Simulation summary

r2SCAN+rVV10 gives Y6PtAs2Te3 (space group #12) an orbital-resolved DOS at EF for Y 4d (eV⁻¹ per Y atom) of 0.66, an orbital-resolved DOS at EF for Pt 5d (eV⁻¹ per Pt atom) of 0.090, an orbital-resolved DOS at EF for As 4s (eV⁻¹ per As atom) of 0.003, an orbital-resolved DOS at EF for As 4p (eV⁻¹ per As atom) of 0.067, an orbital-resolved DOS at EF for Te 5s (eV⁻¹ per Te atom) of 0.006 and an orbital-resolved DOS at EF for Te 5p (eV⁻¹ per Te atom) of 0.090.
r2SCAN meta-GGA gives Co5In6 (space group #71) an orbital-resolved DOS at EF for Co 3d (eV⁻¹ per Co atom) of 0.65, an orbital-resolved DOS at EF for In 5s (eV⁻¹ per In atom) of 0.019 and an orbital-resolved DOS at EF for In 5p (eV⁻¹ per In atom) of 0.14.
r2SCAN meta-GGA gives La2YRhAl3Si2 (space group #38) an orbital-resolved DOS at EF for La 5d (eV⁻¹ per La atom) of 0.52, an orbital-resolved DOS at EF for La 4f (eV⁻¹ per La atom) of 0.053, an orbital-resolved DOS at EF for Y 4d (eV⁻¹ per Y atom) of 0.46, an orbital-resolved DOS at EF for Rh 4d (eV⁻¹ per Rh atom) of 0.31, an orbital-resolved DOS at EF for Al 3p (eV⁻¹ per Al atom) of 0.21 and an orbital-resolved DOS at EF for Si 3p (eV⁻¹ per Si atom) of 0.11.
r2SCAN+U predicts that Mn5(PO4)2(P2O7)2 (space group P21/c) has an orbital-resolved DOS at EF for Mn 3d (eV⁻¹ per Mn atom) of 0.38, an orbital-resolved DOS at EF for P 3p (eV⁻¹ per P atom) of 0.006 and an orbital-resolved DOS at EF for O 2p (eV⁻¹ per O atom) of 0.066.